Calculated properties

At the RPBE on r²SCAN+rVV10 geometries level, one Bi atom on a free-standing 1H-WS2 sheet with an isolated W vacancy (remark: not checked against measurements; leaving the opening costs more) shows a barrier to pass through the sheet from its deepest site of 1.93 eV.

According to RPBE on r²SCAN+rVV10 geometries, one tungsten atom on free-standing graphene with a single carbon vacancy whose 3 rim atoms are replaced by nitrogen (remark: not checked against measurements; leaving the opening costs more; a lower state that displaces an atom of the sheet isn't counted) has a barrier to pass through the sheet from its deepest site of 3.05 eV.

According to RPBE on r²SCAN+rVV10 geometries, single Rh atom on free-standing monolayer 1H-MoTe2 with one Te of the top layer substituted by O (remark: not checked against measurements) has a barrier to pass through the sheet from its deepest site of 0.78 eV.

According to rev-vdW-DF2 on r²SCAN+rVV10 geometries, single Co atom on freestanding pristine monolayer PtS2 in the 1T phase (remark: not checked against measurements) has a barrier to pass through the sheet from its deepest site of 2.24 eV.